Computed values

## gaseous Hf(vinyl)(NMe2)3, name: tris(dimethylamido)(vinyl)hafnium
ωB97X-D3(BJ) results
Hirshfeld charge on Hf: 0.68 e
total Hirshfeld charge on the vinyl (C2H3) moiety: -0.25 e
q_Hirshfeld per NMe2 ligand: -0.13 e